SevenNet-l3i5 (machine-learned potential) run on ZrV₂C₂ (Immm, No. 71) finished: bulk modulus = 207 GPa
r2SCAN run on Pb₂CdSnSe₄ (R3m, No. 160) finished: lowest optical phonon at the zone centre (negative if imaginary) = 34.75 cm⁻¹
LDA run on MnIr3 (P2/m) finished: net moment = 0.00 μB per atom
r2SCAN run on ScTaO₄ (C2/c, No. 15) finished: lowest optical phonon at the zone centre (negative if imaginary) = 105.8 cm⁻¹, mean lattice thermal conductivity at 300 K = 4.263 W/(m K), mean lattice thermal conductivity at 300 K with a single isotope of each element = 4.264 W/(m K)
r2SCAN run on Ca₃Al₄Zn₂ (P6̄2m, No. 189) finished: energy of formation = -0.28 eV per atom
PBEsol+DMFT run on Hf₃NbCN₃ (Pm3̄m, No. 221) finished: largest lasting moment of a d shell in the paramagnet = 0.140 μB, largest instantaneous moment of a d shell = 1.613 μB, mass enhancement of the quasiparticles = 1.084
MACE-MPA-0 (machine-learned potential) run on Hg₅AuCu₂ (I4/mmm, No. 139) finished: shear modulus (Hill average) = 4.83 GPa, Young's modulus (Hill average) = 14.16 GPa, highest zone-centre vibration of the computed cell = 128.4 cm⁻¹, Poisson's ratio (Hill average) = 0.467, longitudinal speed of sound in a polycrystal = 2.344 km/s, transverse speed of sound in a polycrystal = 0.587 km/s
HLE16 run on Ag3AuTeSe (R3) finished: calculated smallest direct gap = 1.291 eV
PBEsol run on B₃GaAlSb₅ (R3m, No. 160) finished: volume = 21.9 Å³ per atom
HSE06 run on ordered Sr₀.₇₅Ca₀.₂₅RhSn (I4mm, No. 107) finished: density of states within about 0.4 eV of the Fermi level = 0.499 states/eV per atom, energy of mixing from SrRhSn and CaRhSn in the P4/nmm structure = 1.979 meV/atom
optB88-vdW run on WFeCoSi (F-43m) finished: volume = 12.3 Å³ per atom
r2SCAN run on InAl2P3 (Imm2), at 1 GPa finished: lowest optical phonon at the zone centre (negative if imaginary) = 95.61 cm⁻¹, mean lattice thermal conductivity at 300 K = 34.43 W/(m K), mean lattice thermal conductivity at 300 K with a single isotope of each element = 34.51 W/(m K)